Calculated properties

r2SCAN meta-GGA run on tetragonal Zr2Nb7Pb (No. 123) finished: mean atomic volume = 19.6 A^3/atom
r2SCAN meta-GGA run on rhombohedral RbKHfTaON3 (No. 160) finished: mean atomic volume = 14.5 A^3/atom
r2SCAN meta-GGA run on TiNiZn2 (F-43m) finished: mean atomic volume = 13.1 A^3/atom
rev-vdW-DF2 run on orthorhombic TiSCl (No. 59) finished: mean atomic volume = 19.4 A^3/atom
r2SCAN meta-GGA run on monoclinic Zn13Sb8As2 (No. 5) finished: mean atomic volume = 22.7 A^3/atom
HSE06+D3 run on monoclinic MgSbSe2Cl (No. 11) finished: mean atomic volume = 24.9 A^3/atom
r2SCAN meta-GGA run on TlYS2 (P-3m1) finished: mean atomic volume = 26.6 A^3/atom
r2SCAN+rVV10 run on monoclinic CuAgAsP3 (No. 14) finished: mean atomic volume = 17.8 A^3/atom